Simulation summary

Within DFT-r2SCAN, interstitial Mg at the 30° Shockley partial in Si [Fd-3m] (Burgers vector 1/6⟨112⟩, line along ⟨110⟩, glide plane (111), core structure: glide set, with its core atoms paired along the line, one defect per 15.4 Å of line) is found to have a distance between Mg and its closest neighboring atom at the core, charge +1 of 2.74 Å, a Löwdin atomic charge of Mg at the dislocation core (defect charge state +1) of 1.37 e, a Hirshfeld-projected atomic moment of magnesium at the dislocation core for defect charge +1 of 0.15 μ_B, a lowest-energy site to core center distance (q = +1) of 1.0 Å and an excess Voronoi cell volume in the defect-free core at its preferred segregation site (charge state +1) of 3.1 %.